Simulation summary

- amorphous SiO2 with 4.1 OH per nm², reaction O-[C3H9Si]* + Si(NCO)4 → O-Si(NCO)3* + [C3H9Si]NCO at a full inhibitor layer of (dimethylamino)trimethylsilane (bound by SiMe3(NMe2) + H* → SiC3H9* + C2H7N; 2.8 per nm²), 1.45 nm² cell: ωB97M-V//r²SCAN+rVV10 (remark: not checked against measurements; one patch of a glass that a learned potential made; the slab has a lower form) reaction energy (from the separated reactants to the adsorbed products) -0.82 eV